Simulation summary

formula  system  functional  remark  activation energy of non-dissociative desorption at 250 °C (Arrhenius) [eV]  log₁₀ of the Arrhenius prefactor for desorption of the intact molecule, in s⁻¹, at 250 °C  log10 of the rate coefficient for molecular desorption in s⁻¹ at 150 °C  log10 of the rate coefficient for molecular desorption in s⁻¹ at 250 °C  log10 of the rate coefficient for molecular desorption in s⁻¹ at 350 °C
TiN (100), bare  tricarbonyl(cycloheptatriene)molybdenum adsorbed on a full inhibitor layer of trimethoxy(propyl)silane (bound by Si(nPr)(OMe)3 → SiC5H13O2* + CH3O*; 1.7 per nm²), less one molecule per cell,, simulation cell cross-section 1.78 nm²  transition-state theory on r²SCAN+rVV10  not checked against measurements; with estimated vibrations  2.04  20.2  -4.1  0.6  3.7